DFT results

* cyclo[C(CCH)CHCH(O)CHCHCH]* + O* → cyclo[C(CC)CHCH(O)CHCHCH]* + OH* on Mo(111): rev-vdW-DF2 (remark: this method missed its lab check) activation barrier from the separately adsorbed reactants 1.08 eV
* CH3C(CH2)O* + O* -> CH2C(CH2)O* + OH* on Ru (10-15): optB88-vdW//rev-vdW-DF2 (remark: the same calculation in rev-vdW-DF2 missed its lab check; the barrier may be too low, as DFT didn't follow the whole path) activation barrier from the separately adsorbed reactants 1.42 eV